{"compound": "ordered Hf0.5Ti0.5MnCu4Ga2", "space_group": "I4/mmm, tetragonal", "method": "r2SCAN meta-GGA", "formation energy [eV per atom]": -0.20}
{"compound": "carbon diselenide", "space_group": "P4_2/mnm, tetragonal", "system": "under 1 GPa pressure", "method": "HSE06+D3", "change in volume [%]": -18.33}
{"compound": "Ti2CuAl", "space_group": "Pmmm", "method": "r2SCAN meta-GGA", "lattice constant a [Å]": 2.870, "lattice constant b [Å]": 3.942, "lattice constant c [Å]": 10.61, "density [g/cm³]": 5.153, "mean distance to the nearest neighbour [Å]": 2.587, "shortest distance from Al to its first shell of neighbours [Å]": 2.615}
{"compound": "Rh-Pt compound RhPt8", "space_group": "I4/mmm, tetragonal", "system": "-0.75% uniaxial strain parallel to [001]", "method": "DFT (PBEsol)", "calculated band gap [eV]": 0.00}
{"compound": "MgLu3Rh3Zn2", "space_group": "Amm2", "method": "r2SCAN meta-GGA", "density of states within about 0.2 eV of the Fermi level [states/eV per atom]": 0.471}
{"compound": "Rb2GeBr3Cl2I", "space_group": "P1", "method": "r2SCAN meta-GGA", "reflectance at 589 nm [%]": 11.78, "refractive index at 589 nm": 1.978, "extinction coefficient at 589 nm": 0.317, "refractive index at 193 nm": 2.026, "extinction coefficient at 193 nm": 0.703}
{"compound": "Pt2RuAl4", "space_group": "R3m", "method": "DFT (PBEsol)", "formation energy [eV per atom]": -0.38}
{"compound": "ordered ScNi2Si0.5Ge0.5C", "space_group": "Amm2, orthorhombic", "method": "HSE06 hybrid DFT", "remark": "doubtful: the average over energy may be far from the value at the Fermi level itself, and can even change the other way", "density of states within about 0.2 eV of the Fermi level [states/eV per atom]": 0.455}
{"compound": "Bi2SbGaS6", "space_group": "R3m, rhombohedral", "system": "under 6 GPa pressure", "method": "r2SCAN+D3(BJ)", "remark": "doubtful: the gap is so narrow that the bands may be inverted", "hole mass (harmonic mean over directions) [m_e]": 0.268}
{"compound": "POF", "space_group": "P21", "system": "+2.4% uniaxial strain along [001]", "method": "GLLB-SC", "hole mass (harmonic mean over directions) [m_e]": 1.475}
{"compound": "Ru-Rh-Co compound Ru2Rh2Co", "space_group": "R3m, rhombohedral", "method": "DFT (PBEsol)", "lattice constant a [Å]": 2.645, "lattice constant c [Å]": 32.00, "density [g/cm³]": 12.00, "mean distance to the nearest neighbour [Å]": 2.588}
{"compound": "zinc-blende beryllium selenide", "method": "PET-MAD-S 1.6 (machine-learned potential)", "longitudinal speed of sound in a polycrystal [km/s]": 5.970, "transverse speed of sound in a polycrystal [km/s]": 3.630, "elastic Debye temperature [K]": 462.4}